{"compound": "surface reaction C2H2(ad) → 2 CH(ad) on the Si-terminated (011) face of IrSi (lattice constants b < a < c)", "method": "harmonic transition-state theory on rev-vdW-DF2", "remark": "this method missed its lab check on barriers; a much lower path may exist", "log10 of the forward rate constant in s⁻¹ (200 °C)": -9.7, "log10 of the forward rate constant in s⁻¹ (300 °C)": -5.7, "log10 of the forward rate constant in s⁻¹ (400 °C)": -2.9, "log10 of the backward rate constant in s⁻¹ (300 °C, per site at unit coverages)": 5.9, "log10 of the reaction probability per collision from the gas (300 °C)": -4.0}
{"compound": "CCCCC(ads) → CCC(ads) + C2(ads) on mixed-terminated (Ni/Si) NiSi(111)", "method": "harmonic transition-state theory on RPBE//rev-vdW-DF2", "remark": "the surface itself rearranges", "log10 of the forward rate constant in s⁻¹ (200 °C)": -0.9, "log10 of the forward rate constant in s⁻¹ (300 °C)": 1.7, "log10 of the forward rate constant in s⁻¹ (400 °C)": 3.5}
{"compound": "the reaction AlH* → Al* + H* on Co(0001)", "method": "harmonic transition-state theory on r²SCAN+rVV10//rev-vdW-DF2", "remark": "the same calculation in rev-vdW-DF2 missed its lab check on barriers; the saddle is mainly another motion than the bond's breaking", "log10 of the forward rate constant in s⁻¹ (200 °C)": 5.5, "log10 of the forward rate constant in s⁻¹ (300 °C)": 6.8, "log10 of the forward rate constant in s⁻¹ (400 °C)": 7.7, "log10 of the backward rate constant in s⁻¹ (300 °C, per site at unit coverages)": 7.8}
{"compound": "the reaction CCCHCHCHCC* → CHCHCC* + CHCC* on Mo(110)", "method": "harmonic transition-state theory on RPBE//rev-vdW-DF2", "log10 of the forward rate constant in s⁻¹ (200 °C)": 1.0, "log10 of the forward rate constant in s⁻¹ (300 °C)": 3.1, "log10 of the forward rate constant in s⁻¹ (400 °C)": 4.6, "log10 of the backward rate constant in s⁻¹ (300 °C, per site at unit coverages)": 1.3}
{"compound": "reaction Rh(acac)(CO)2* → Rh(CH3C(O)CHC(CH2)O)(CO)2* + H* on Rh(111) precovered with 3.8 NH per nm²", "system": "1.57 nm² cell, acac: acetylacetonate", "method": "harmonic transition-state theory on r²SCAN+rVV10//rev-vdW-DF2", "remark": "the same calculation in rev-vdW-DF2 missed its lab check on clean surfaces' barriers; the slab's lower magnetic state isn't used; may be too fast, as any rise to the separated fragments isn't counted", "log10 of the forward rate constant in s⁻¹ (200 °C)": 10.4, "log10 of the forward rate constant in s⁻¹ (300 °C)": 10.7, "log10 of the forward rate constant in s⁻¹ (400 °C)": 11.0, "log10 of the reaction probability per collision from the gas (300 °C, if the layer doesn't block it)": 0.0}
{"compound": "TaBr3* + NH2* formation from Ta(NH2)Br3* on the (10-11) plane of ε-TaN with a terminating N layer", "method": "harmonic transition-state theory on rev-vdW-DF2", "remark": "this method missed its lab check on barriers; an earlier saddle may be higher; further bonds break past the saddle", "log10 of the forward rate constant in s⁻¹ (200 °C)": 6.4, "log10 of the forward rate constant in s⁻¹ (300 °C)": 7.6, "log10 of the forward rate constant in s⁻¹ (400 °C)": 8.5, "log10 of the backward rate constant in s⁻¹ (300 °C, per site at unit coverages)": 2.8}
{"compound": "reaction Rh(acac)(CO)2* + H* → Rh(CO)2* + Hacac* on Si-terminated MnP-type RhSi(011) (axes b < a < c)", "system": "Hacac: acetylacetone (enol), acac: acetylacetonate", "method": "harmonic transition-state theory on RPBE//rev-vdW-DF2", "remark": "only an estimate, as no saddle converged", "log10 of the forward rate constant in s⁻¹ (200 °C, per site at unit coverages)": 6.9, "log10 of the forward rate constant in s⁻¹ (300 °C, per site at unit coverages)": 8.1, "log10 of the forward rate constant in s⁻¹ (400 °C, per site at unit coverages)": 8.9, "log10 of the backward rate constant in s⁻¹ (300 °C, per site at unit coverages)": 4.4}
{"compound": "elementary step Mo(NH)(OH)Cl2* → Mo(NH)Cl2* + OH* on the Mo/N termination of β-Mo2N(001)", "method": "harmonic transition-state theory on optB88-vdW//rev-vdW-DF2", "remark": "the same calculation in rev-vdW-DF2 missed its lab check on barriers; the program warned about an electronic state", "log10 of the forward rate constant in s⁻¹ (200 °C)": 1.3, "log10 of the forward rate constant in s⁻¹ (300 °C)": 3.4, "log10 of the forward rate constant in s⁻¹ (400 °C)": 4.9, "log10 of the backward rate constant in s⁻¹ (300 °C, per site at unit coverages)": 9.3}
{"compound": "reaction Ru(C6H6)(chd)* → Ru(cyclo[CH2CHCHCHCHCH])(C6H6)* + H* on Ru(0001) precovered with 3.8 NH per nm²", "system": "1.59 nm² cell, chd: 1,3-cyclohexadiene", "method": "harmonic transition-state theory on optB88-vdW//rev-vdW-DF2", "remark": "the same calculation in rev-vdW-DF2 missed its lab check on clean surfaces' barriers; may be too fast, as any rise to the separated fragments isn't counted", "log10 of the forward rate constant in s⁻¹ (200 °C)": 2.7, "log10 of the forward rate constant in s⁻¹ (300 °C)": 4.4, "log10 of the forward rate constant in s⁻¹ (400 °C)": 5.6}
{"compound": "surface reaction CH3CH2CH2_ads → CH3CHCH2_ads + H_ads on Al3Sc(111), Al/Sc termination", "method": "harmonic transition-state theory on RPBE//rev-vdW-DF2", "log10 of the forward rate constant in s⁻¹ (200 °C)": 6.4, "log10 of the forward rate constant in s⁻¹ (300 °C)": 7.7, "log10 of the forward rate constant in s⁻¹ (400 °C)": 8.6, "log10 of the backward rate constant in s⁻¹ (300 °C, per site at unit coverages)": 9.6}
{"compound": "the reaction SiHN(C(CH3)(NCH3))(CH3)* → Me-amd* + SiH* on Cu(111)", "system": "Me-amd: N,N'-dimethylacetamidinate", "method": "harmonic transition-state theory on optB88-vdW//rev-vdW-DF2", "remark": "the same calculation in rev-vdW-DF2 missed its lab check on barriers", "log10 of the forward rate constant in s⁻¹ (200 °C)": 7.8, "log10 of the forward rate constant in s⁻¹ (300 °C)": 8.7, "log10 of the forward rate constant in s⁻¹ (400 °C)": 9.3, "log10 of the backward rate constant in s⁻¹ (300 °C, per site at unit coverages)": 10.9}
{"compound": "the reaction CH3NC* → CH3N* + C* on Si-terminated C49-TiSi2(021) (axes a < c < b)", "method": "harmonic transition-state theory on optB88-vdW//rev-vdW-DF2", "remark": "the same calculation in rev-vdW-DF2 missed its lab check on barriers", "log10 of the forward rate constant in s⁻¹ (200 °C)": 5.9, "log10 of the forward rate constant in s⁻¹ (300 °C)": 7.2, "log10 of the forward rate constant in s⁻¹ (400 °C)": 8.1, "log10 of the backward rate constant in s⁻¹ (300 °C, per site at unit coverages)": -4.0}